Calculated properties

With optPBE-vdW, we obtain for Ti4RuPt (space group P4/mmm) a volume of 16 Å³ per atom.

Calculations on C11H15CuCl2N2O2 (space group P1) with r2SCAN+D3(BJ)-ATM yield a volume of 10 Å³ per atom.

Calculations on Mn$_2$IrRh$_2$PtAl$_2$ (space group I$\bar{4}$, #82) with DFT-HSE06 yield a theoretical band gap of 0.0 eV.

Calculations on V$_3$Pd (space group Pm$\bar{3}$m, #221) with DFT-r2SCAN yield a formation energy of 0.0 eV per atom.